First-principles data

Crystal & Symmetry & Case & Theory & Result \\
\hline
InCu4La & F-43m, No. 216 & (001)-plane biaxial strain: +1% & DFT-PBEsol & E_strain 1.349 meV atom⁻¹; half-trace of the in-plane stress tensor (compression negative) 1.306 GPa \\
BaKSeCl & P4/mmm, No. 123 & - & PET-OMAD-S (machine-learned potential) & bulk elastic modulus 30 GPa \\
SiGeO4 & Cc & -0.8% biaxial strain in the (001) plane & r²SCAN0 & computed minimum direct energy gap 7.864 eV \\
HgCN2 & P21/c & -2.4% uniaxial strain along [001] & DFT (LDA) & computed minimum direct energy gap 2.089 eV \\